{"formula": "GaInCa2N2", "sg": "P4mm", "xc": "SCAN", "atomic volume [Å³ per atom]": 17.0}
{"formula": "PtCo2Fe3", "sg": "P-3m1", "xc": "revTPSS", "density of electronic states g(E) within roughly 0.2 eV on either side of the Fermi level [states/eV per atom]": 1.096, "spin polarization near the Fermi level [%]": -72.48, "largest local magnetic moment (spin contribution) [Bohr magnetons]": 2.911}
{"formula": "AlMn3Ta2", "sg": "P4/mmm", "xc": "BLYP", "remark": "doubtful: it includes the strain energy of another functional's geometry", "ΔHf [eV atom⁻¹]": -0.17}
{"formula": "MoPd7", "sg": "I4/mmm", "case": "-2.25% biaxial strain in the (100) plane, other dimensions held", "xc": "PBEsol", "density of electronic states g(E) within roughly 0.2 eV on either side of the Fermi level [states/eV per atom]": 0.880, "energy relative to the unstrained structure [meV/atom]": 23.60, "⟨σ∥⟩ (tension positive) [GPa]": -12.31}
{"formula": "ZnHgCdS3", "sg": "P3m1", "xc": "Stillinger-Weber (force field)", "lowest Γ-point phonon frequency excluding acoustic modes (imaginary reported as negative) [cm-1]": 62.80}
{"formula": "rhombohedral KNbO3", "sg": "R3m", "case": "-1.5% biaxial strain in the (11-20) plane", "xc": "PBEsol", "CBM effective mass [m_e]": 0.45}
{"formula": "W4Mn5", "sg": "P-3m1", "xc": "MS-PBEl", "density of electronic states g(E) within roughly 0.2 eV on either side of the Fermi level [states/eV per atom]": 0.797, "spin polarization near the Fermi level [%]": -11.20, "largest local magnetic moment (spin contribution) [Bohr magnetons]": 1.440}
{"formula": "Cu3AgPd5", "sg": "I-4m2", "xc": "r2SCAN", "ΔHf [eV atom⁻¹]": 0.23}